1. Be2C (Fm-3m): r2SCAN+rVV10 density 2.48 g/cm³, signed distance to the hull of all other phases (positive above) -297 meV per atom, crystal binding energy relative to isolated atoms 5.46 eV atom⁻¹; vs observed: density = 2.44 g/cm³ (given as specific gravity), cohesive energy = 5.12 eV per atom (cubic, atomization energy from thermochemical data at 298 K)